Within PBEsol on HSE06 geometries, an O vacancy (charge 0; 3.3 Å into the amorphous SiO2 from the interface; nearest its centre are Si at 1.3 Å, Si at 1.4 Å and O at 2.3 Å) in a stack of interface model of orthorhombic Hf₀.₅Zr₀.₅O₂(100) on a-SiO₂ (remark: atoms' shifts narrowly missed their lab check; one small model of the interface; the alloy is an ordered stand-in) is found to have a change in O 1s binding energy on introducing the defect (initial-state model, 2-atom average at 2.6 Å from the defect centre) of 0.00 eV, a change in O 1s binding energy on introducing the defect (initial-state model, 2-atom average at 3.5 Å from the defect centre) of 0.01 eV, a defect-induced initial-state Si 2p core-level shift for one atom 3.5 Å from the defect center of 0.05 eV, a defect-induced initial-state Si 2p core-level shift for one atom 3.6 Å from the defect center of 0.00 eV, a defect-induced initial-state O 1s core-level shift for one atom 3.6 Å from the defect center of 0.02 eV and a defect-induced initial-state O 1s core-level shift for one atom 3.7 Å from the defect center of -0.04 eV.

Within PBEsol on HSE06 geometries, an O dangling bond (backed by one Si) (charge -1; 4.0 Å into the amorphous SiO2 from the interface; nearest its centre are O at 0.0 Å, Si at 1.6 Å and Si at 1.8 Å) in a stack of SiO₂ film on the Si(001) substrate (remark: atoms' shifts narrowly missed their lab check; one small model of the interface) is found to have a defect-induced initial-state O 1s core-level shift for one atom 0.0 Å from the defect center of -1.67 eV, a defect-induced initial-state Si 2p core-level shift for one atom 1.6 Å from the defect center of -0.78 eV, a defect-induced initial-state Si 2p core-level shift for one atom 1.8 Å from the defect center of -0.90 eV, a defect-induced initial-state O 1s core-level shift for one atom 2.4 Å from the defect center of -1.65 eV, a change in O 1s binding energy on introducing the defect (initial-state model, 2-atom average at 2.5 Å from the defect centre) of -1.42 eV and a defect-induced initial-state O 1s core-level shift for one atom 2.6 Å from the defect center of -0.80 eV.

An O vacancy with added N (charge +2; spin moment 1 μB; 2.5 Å into the amorphous Al2O3 from the interface; nearest its centre are N at 0.0 Å, O at 1.3 Å and Al at 1.9 Å) in a stack of bilayer of a-Al₂O₃ on top of a-InGaZnO₄ was studied in PBEsol on HSE06 geometries (remark: atoms' shifts narrowly missed their lab check; one small model of the interface; includes a wider rearrangement of the stack; atoms move off their sites), where its defect-induced initial-state O 1s core-level shift for one atom 1.3 Å from the defect center equals 2.93 eV, its defect-induced Al 2p XPS binding energy shift in the initial-state approximation for the one atom of the lower-valued of 2 types located 1.9 Å from the center of the defect equals -0.22 eV, its initial-state contribution to the defect-induced Al 2p binding-energy shift ΔEB of an individual atom 1.9 Å from the defect center (algebraically higher of 2 distinct shifts at that distance) equals 0.53 eV, its defect-induced initial-state O 1s core-level shift for one atom 2.6 Å from the defect center equals -0.01 eV, its change in O 1s binding energy on introducing the defect (initial-state model, 2-atom average at 2.7 Å from the defect centre) equals 0.41 eV and its defect-induced initial-state Al 2p core-level shift for one atom 2.7 Å from the defect center equals 0.44 eV.

Interstitial H (charge +1; 1.9 Å into the amorphous Al2O3 from the interface; nearest its centre are H at 0.0 Å, O at 1.0 Å and O at 2.3 Å) in a stack of amorphous HfO2 on amorphous Al2O3 was studied in PBEsol on HSE06 geometries (remark: atoms' shifts narrowly missed their lab check; one small model of the interface), where its defect-induced initial-state O 1s core-level shift for one atom 2.6 Å from the defect center equals 0.32 eV, its defect-induced initial-state O 1s core-level shift for one atom 2.9 Å from the defect center equals 0.33 eV, its defect-induced initial-state Al 2p core-level shift for one atom 3.0 Å from the defect center equals 0.12 eV, its defect-induced O 1s XPS binding energy shift in the initial-state approximation for the one atom of the lower-valued of 2 types located 3.1 Å from the center of the defect equals 0.44 eV, its initial-state contribution to the defect-induced O 1s binding-energy shift ΔEB of an individual atom 3.1 Å from the defect center (algebraically higher of 2 distinct shifts at that distance) equals 0.51 eV and its defect-induced O 1s XPS binding energy shift in the initial-state approximation for the one atom of the lower-valued of 2 types located 3.3 Å from the center of the defect equals 0.21 eV.

C on O's site with added H (charge +3; 1.8 Å into the amorphous InGaZn4O7 from the interface; nearest its centre are C at 0.6 Å, H at 0.6 Å and O at 1.5 Å) in a stack of amorphous Al2O3 on amorphous InGaZn4O7 was studied in PBEsol on HSE06 geometries (remark: atoms' shifts narrowly missed their lab check; one small model of the interface; includes a wider rearrangement of the stack; a lower structure may be missing), where its defect-induced initial-state O 1s core-level shift for one atom 3.1 Å from the defect center equals 1.09 eV, its defect-induced initial-state Zn 2p core-level shift for one atom 3.2 Å from the defect center equals 1.15 eV, its defect-induced initial-state O 1s core-level shift for one atom 3.2 Å from the defect center equals 0.30 eV, its defect-induced O 1s XPS binding energy shift in the initial-state approximation for the one atom of the lower-valued of 2 types located 3.4 Å from the center of the defect equals 0.26 eV, its initial-state contribution to the defect-induced O 1s binding-energy shift ΔEB of an individual atom 3.4 Å from the defect center (algebraically higher of 2 distinct shifts at that distance) equals 0.75 eV and its defect-induced O 1s BE shift without final-state effects (one atom 3.5 Å from the defect center, 3rd highest signed value of the 3 site types there) equals 0.25 eV.

Interstitial H (charge +1; 3.6 Å into the amorphous SiO2 from the interface at the N face (000-1) of GaN; nearest its centre are H at 0.0 Å, O at 1.0 Å and O at 1.8 Å) in a stack of SiO₂ on the polar planes of GaN was studied in PBEsol on HSE06 geometries (remark: atoms' shifts narrowly missed their lab check; one small model of the interface), where its defect-induced initial-state O 1s core-level shift for one atom 1.0 Å from the defect center equals 2.86 eV, its defect-induced initial-state O 1s core-level shift for one atom 1.8 Å from the defect center equals 1.31 eV, its defect-induced initial-state Si 2p core-level shift for one atom 2.4 Å from the defect center equals 1.49 eV, its defect-induced initial-state Ga 2p core-level shift for one atom 2.5 Å from the defect center equals 1.23 eV, its defect-induced initial-state Si 2p core-level shift for one atom 2.6 Å from the defect center equals 0.77 eV and its defect-induced initial-state Si 2p core-level shift for one atom 2.7 Å from the defect center equals 0.82 eV.

Within PBEsol on r2SCAN geometries, C on O's site (2.1 Å into the amorphous HfO2 from the electrode's outer plane; nearest its centre are C at 0.0 Å, Ti at 1.9 Å and Hf at 2.0 Å) in a stack of a-HfO₂/a-SiO₂ between TiN(001) electrodes with 1.7 extra O atoms per nm² (remark: atoms' shifts narrowly missed their lab check; one small model of the interface; includes a wider rearrangement of the stack) is found to have a defect-induced initial-state O 1s core-level shift for one atom 3.4 Å from the defect center of 0.04 eV, a defect-induced initial-state Hf 4f core-level shift for one atom 3.6 Å from the defect center of -0.07 eV and a defect-induced initial-state Ti 2p core-level shift for one atom 3.6 Å from the defect center of 0.05 eV.

Within PBEsol on HSE06 geometries, interstitial H (charge -1; 0.9 Å into the amorphous SiO2 from the interface; nearest its centre are H at 0.0 Å, Si at 1.6 Å and Hf at 2.0 Å) in a stack of bilayer of a-HfO₂ on top of a-SiO₂ (remark: atoms' shifts narrowly missed their lab check; one small model of the interface) is found to have an initial-state contribution to the defect-induced O 1s binding-energy shift ΔEB of an individual atom 2.4 Å from the defect center (algebraically higher of 2 distinct shifts at that distance) of -0.19 eV, a change in O 1s binding energy on introducing the defect (initial-state model, 2-atom average at 3.1 Å from the defect centre) of -0.06 eV, a defect-induced O 1s XPS binding energy shift in the initial-state approximation for the one atom of the lower-valued of 2 types located 3.2 Å from the center of the defect of -0.75 eV, an initial-state contribution to the defect-induced O 1s binding-energy shift ΔEB of an individual atom 3.2 Å from the defect center (algebraically higher of 2 distinct shifts at that distance) of -0.08 eV, a defect-induced initial-state Si 2p core-level shift for one atom 3.2 Å from the defect center of -0.53 eV and a defect-induced initial-state Si 2p core-level shift for one atom 3.3 Å from the defect center of -0.08 eV.

Within PBEsol on HSE06 geometries, interstitial C (charge 0; 4.7 Å into the amorphous SiO2 from the interface; nearest its centre are C at 0.0 Å, O at 1.2 Å and Si at 1.9 Å) in a stack of SiO₂ on a 4H-SiC(112̄0) substrate (remark: atoms' shifts narrowly missed their lab check; one small model of the interface) is found to have a defect-induced initial-state O 1s core-level shift for one atom 1.2 Å from the defect center of 0.10 eV, a defect-induced Si 2p XPS binding energy shift in the initial-state approximation for the one atom of the lower-valued of 2 types located 1.9 Å from the center of the defect of -0.52 eV, an initial-state contribution to the defect-induced Si 2p binding-energy shift ΔEB of an individual atom 1.9 Å from the defect center (algebraically higher of 2 distinct shifts at that distance) of -0.40 eV, a defect-induced O 1s XPS binding energy shift in the initial-state approximation for the one atom of the lower-valued of 2 types located 2.7 Å from the center of the defect of -0.01 eV, an initial-state contribution to the defect-induced O 1s binding-energy shift ΔEB of an individual atom 2.7 Å from the defect center (algebraically higher of 2 distinct shifts at that distance) of 0.05 eV and a defect-induced O 1s XPS binding energy shift in the initial-state approximation for the one atom of the lower-valued of 2 types located 2.9 Å from the center of the defect of -0.04 eV.

A Si dangling bond (backed by two N and one O) with added F (charge 0; 2.4 Å into the amorphous Si4O5N2 from the interface; nearest its centre are F at 0.8 Å, Si at 0.8 Å and O at 1.9 Å) in a stack of Si₄O₅N₂ film on the Si(001) substrate was studied in PBEsol on HSE06 geometries (remark: atoms' shifts narrowly missed their lab check; one small model of the interface), where its defect-induced initial-state O 1s core-level shift for one atom 3.1 Å from the defect center equals -0.03 eV, its defect-induced initial-state Si 2p core-level shift for one atom 3.2 Å from the defect center equals -0.04 eV, its defect-induced O 1s XPS binding energy shift in the initial-state approximation for the one atom of the lower-valued of 2 types located 3.3 Å from the center of the defect equals -0.15 eV, its initial-state contribution to the defect-induced O 1s binding-energy shift ΔEB of an individual atom 3.3 Å from the defect center (algebraically higher of 2 distinct shifts at that distance) equals -0.03 eV, its defect-induced Si 2p core-level binding energy shift (initial-state approximation, mean of 2 atoms at 3.5 Å from the defect centre, lower-valued of 2 groups there) equals 0.05 eV and its initial-state contribution to the defect-induced Si 2p binding-energy shift ΔEB of an individual atom 3.5 Å from the defect center (algebraically higher of 2 distinct shifts at that distance) equals 0.08 eV.

Within PBEsol on r2SCAN geometries, Ti on Zr's site (3.0 Å into the monoclinic ZrO2(010) from the electrode's outer plane; nearest its centre are Ti at 0.0 Å, O at 1.9 Å and O at 1.9 Å) in a stack of TiN(001)/m-ZrO₂(010)/TiN(001) stack with 5.5 extra O atoms per nm² (remark: atoms' shifts narrowly missed their lab check; one small model of the interface) is found to have a defect-induced O 1s XPS binding energy shift in the initial-state approximation for the one atom of the lower-valued of 2 types located 1.9 Å from the center of the defect of 0.22 eV, a defect-induced ΔEB(O 1s) (initial state, averaged over 2 atoms 1.9 Å from the defect center, higher of 2 distinct values there) of 0.31 eV, a defect-induced O 1s core-level binding energy shift (initial-state approximation, mean of 2 atoms at 2.1 Å from the defect centre, lower-valued of 2 groups there) of 0.00 eV, an initial-state contribution to the defect-induced O 1s binding-energy shift ΔEB of an individual atom 2.1 Å from the defect center (algebraically higher of 2 distinct shifts at that distance) of 0.05 eV, a defect-induced initial-state Ti 2p core-level shift for one atom 3.0 Å from the defect center of 0.03 eV and a defect-induced initial-state O 1s core-level shift for one atom 3.0 Å from the defect center of 0.00 eV.

An O vacancy (charge +2; 3.0 Å into the amorphous SiO2 from the interface; nearest its centre are O at 2.5 Å, O at 2.6 Å and Si at 2.7 Å) in a stack of bilayer of a-SiO₂ on top of a-InGaZnO₄ was studied in PBEsol on HSE06 geometries (remark: atoms' shifts narrowly missed their lab check; one small model of the interface; includes a wider rearrangement of the stack; atoms move off their sites), where its defect-induced initial-state O 1s core-level shift for one atom 2.5 Å from the defect center equals 0.49 eV, its defect-induced initial-state O 1s core-level shift for one atom 2.6 Å from the defect center equals 0.65 eV, its defect-induced initial-state Si 2p core-level shift for one atom 2.7 Å from the defect center equals 0.27 eV, its defect-induced initial-state O 1s core-level shift for one atom 2.8 Å from the defect center equals 0.67 eV, its defect-induced O 1s XPS binding energy shift in the initial-state approximation for the one atom of the lower-valued of 2 types located 2.9 Å from the center of the defect equals 1.09 eV and its initial-state contribution to the defect-induced O 1s binding-energy shift ΔEB of an individual atom 2.9 Å from the defect center (algebraically higher of 2 distinct shifts at that distance) equals 1.34 eV.

An O vacancy with added F (charge +1; 0.8 Å into the amorphous InGa3Zn2O8 from the interface; nearest its centre are F at 0.0 Å, Ga at 1.9 Å and Zn at 2.0 Å) in a stack of bilayer of a-HfO₂ on top of a-InGa₃Zn₂O₈ was studied in PBEsol on HSE06 geometries (remark: atoms' shifts narrowly missed their lab check; one small model of the interface; includes a wider rearrangement of the stack), where its defect-induced initial-state O 1s core-level shift for one atom 2.9 Å from the defect center equals 0.32 eV, its defect-induced O 1s XPS binding energy shift in the initial-state approximation for the one atom of the lower-valued of 2 types located 3.0 Å from the center of the defect equals 0.00 eV, its initial-state contribution to the defect-induced O 1s binding-energy shift ΔEB of an individual atom 3.0 Å from the defect center (algebraically higher of 2 distinct shifts at that distance) equals 0.30 eV, its defect-induced initial-state O 1s core-level shift for one atom 3.3 Å from the defect center equals 0.40 eV, its defect-induced initial-state Hf 4f core-level shift for one atom 3.6 Å from the defect center equals 0.15 eV and its defect-induced initial-state O 1s core-level shift for one atom 3.6 Å from the defect center equals 0.14 eV.

Within PBEsol on r2SCAN geometries, F on O's site (1.9 Å into the orthorhombic Hf0.5Zr0.5O2 from the electrode's outer plane that the polarization points away from; nearest its centre are F at 0.0 Å, Hf at 2.2 Å and W at 2.3 Å) in a stack of orthorhombic Hf₀.₅Zr₀.₅O₂ film between (001)-oriented tungsten electrodes, with 6.0 extra oxygen atoms per square nanometer (remark: atoms' shifts narrowly missed their lab check; one small model of the interface; the stack has a lower, rebuilt form) is found to have a defect-induced initial-state O 1s core-level shift for one atom 2.9 Å from the defect center of 0.15 eV, a defect-induced initial-state W 4f core-level shift for one atom 3.1 Å from the defect center of -0.23 eV, a defect-induced initial-state O 1s core-level shift for one atom 3.1 Å from the defect center of 0.12 eV, a defect-induced initial-state W 4f core-level shift for one atom 3.4 Å from the defect center of 0.06 eV, a defect-induced initial-state O 1s core-level shift for one atom 3.5 Å from the defect center of 0.03 eV and a defect-induced initial-state W 4f core-level shift for one atom 3.7 Å from the defect center of 0.00 eV.

Within PBEsol on HSE06 geometries, an O vacancy (charge +2; 4.4 Å into the amorphous Al2O3 from the interface; nearest its centre are O at 1.6 Å, Al at 1.8 Å and Al at 1.9 Å) in a stack of bilayer of a-Al₂O₃ on top of a-SiO₂ (remark: atoms' shifts narrowly missed their lab check; one small model of the interface; includes a wider rearrangement of the stack) is found to have a defect-induced O 1s XPS binding energy shift in the initial-state approximation for the one atom of the lower-valued of 2 types located 3.4 Å from the center of the defect of 0.87 eV, an initial-state contribution to the defect-induced O 1s binding-energy shift ΔEB of an individual atom 3.4 Å from the defect center (algebraically higher of 2 distinct shifts at that distance) of 0.97 eV, a defect-induced O 1s XPS binding energy shift in the initial-state approximation for the one atom of the lower-valued of 2 types located 3.5 Å from the center of the defect of 0.73 eV, an initial-state contribution to the defect-induced O 1s binding-energy shift ΔEB of an individual atom 3.5 Å from the defect center (algebraically higher of 2 distinct shifts at that distance) of 1.01 eV and a defect-induced initial-state Al 2p core-level shift for one atom 3.5 Å from the defect center of 1.51 eV.

An O vacancy with added 2 H (charge +4; 0.3 Å into the amorphous In3GaZn2O8 from the interface; nearest its centre are O at 2.0 Å, In at 2.2 Å and O at 2.3 Å) in a stack of bilayer of a-Al₂O₃ on top of a-In₃GaZn₂O₈ was studied in PBEsol on HSE06 geometries (remark: atoms' shifts narrowly missed their lab check; one small model of the interface; includes a wider rearrangement of the stack; the passivant doesn't stay bonded at the defect; a lower structure may be missing), where its defect-induced initial-state O 1s core-level shift for one atom 2.8 Å from the defect center equals 0.90 eV, its defect-induced initial-state Al 2p core-level shift for one atom 2.9 Å from the defect center equals 1.30 eV, its defect-induced initial-state O 1s core-level shift for one atom 3.0 Å from the defect center equals 0.36 eV, its defect-induced initial-state O 1s core-level shift for one atom 3.2 Å from the defect center equals 0.81 eV, its defect-induced initial-state Al 2p core-level shift for one atom 3.2 Å from the defect center equals 1.34 eV and its defect-induced initial-state Zn 2p core-level shift for one atom 4.0 Å from the defect center equals 0.33 eV.